A substitutional gold impurity at the nickel site (site 3 of 4) in Ni$_5$Sb$_2$ in P$\bar{1}$, no. 2 (1 out of 20) was studied in r2SCAN meta-GGA (remark: doubtful: the cells may differ in a second way, such as a distortion that only some of them made, so their differences needn't come from the stated change), where its mean distance from the doped site to its 11 nearest neighbours equals 2.757 Å. Within DFT (PBEsol), a substitutional manganese impurity at the bismuth site (11-fold site) in Au$_4$AgIn$_3$Bi$_2$ in P3m1, no. 156 (1 out of 6) is found to have a mean distance from the doped site to its 11 nearest neighbours of 2.796 Å and a change in volume per atom of -3.120 %. Ag substituting for Au (next to 5 Au and 6 Cu) in Au6Cu5 in Immm (1 in 18) was studied in r2SCAN meta-GGA, where its mean distance from the doped site to its 11 nearest neighbours equals 2.792 Å and its change in volume per atom equals -0.198 %. Within r2SCAN meta-GGA, a substitutional gold impurity at the silver site (next to 2 Ag, 4 Cu, 2 In and 3 Sn) in Ag$_3$Cu$_2$InSn$_2$ in Pm, no. 6 (1 out of 12) (remark: doubtful: the result may have an error that comes from the set-up or the analysis) is found to have a mean distance from the doped site to its 11 nearest neighbours of 2.990 Å.